Computed values

intermetallic CaLa2Pd [No. 62]; DFT (r2SCAN); field gradient Vzz (Ca): -1.70 ×10²¹ V/m²; field gradient's asymmetry (Ca): 0.14; quadrupole coupling size (Ca): 1.68 MHz; highest NQR line (Ca): 0.359 MHz; field gradient Vzz (La): -4.50 ×10²¹ V/m²; field gradient's asymmetry (La): 1
ScHfPSe [No. 160]; DFT (r2SCAN); field gradient Vzz (Sc): 0.34 ×10²¹ V/m²; field gradient's asymmetry (Sc): 0.00; quadrupole coupling size (Sc): 1.79 MHz; highest NQR line (Sc): 0.383 MHz; field gradient Vzz (Hf): 0.15 ×10²¹ V/m²; field gradient's asymmetry (Hf): 0.00
Rb2MnMoN4 [C2]; DFT (r2SCAN); field gradient Vzz (Mo): -1.51 ×10²¹ V/m²; field gradient's asymmetry (Mo): 0.87; quadrupole coupling size (Mo): 0.801 MHz; highest NQR line (Mo): 0.217 MHz
cesium silver cobalt chloride CsAgCo2Cl6 [No. 15]; r2SCAN+U+rVV10; field gradient Vzz (Co): 0.51 ×10²¹ V/m²; field gradient's asymmetry (Co): 0.77; quadrupole coupling size (Co): 5.14 MHz; highest NQR line (Co): 1.03 MHz
intermetallic FrAuSn2 [No. 63]; DFT (r2SCAN); field gradient Vzz (Fr): -15.0 ×10²¹ V/m²; field gradient's asymmetry (Fr): 0.46; field gradient Vzz (Sn): -5.81 ×10²¹ V/m²; field gradient's asymmetry (Sn): 0.05
barium aluminum telluride BaAl2Te4 [No. 87]; r2SCAN+rVV10; field gradient Vzz (Ba): 14.0 ×10²¹ V/m²; field gradient's asymmetry (Ba): 0.00; quadrupole coupling size (Ba): 79.6 MHz; highest NQR line (Ba): 39.8 MHz; field gradient Vzz (Al): 0.017 ×10²¹ V/m²; field gradient's asymmetry (Al): 0.00
BaSn2Sb2 [R-3m]; r2SCAN+rVV10; field gradient Vzz (Ba): -0.62 ×10²¹ V/m²; field gradient's asymmetry (Ba): 0.00; quadrupole coupling size (Ba): 3.53 MHz; highest NQR line (Ba): 1.76 MHz; field gradient Vzz (Sn): -3.74 ×10²¹ V/m²; field gradient's asymmetry (Sn): 0.00
yttrium platinum silicide YPt2Si2 [No. 129]; DFT (r2SCAN); field gradient Vzz (Y): 2.59 ×10²¹ V/m²; field gradient's asymmetry (Y): 0.00